Calculated properties

Formula, Symmetry, Functional, Excess enthalpy over a mechanical mixture of P321 La3Ga5SnO14 and P321 La3Al5SnO14 [meV/atom]
La3Al3Ga2SnO14, P321, hybrid DFT (HSE06), 6.860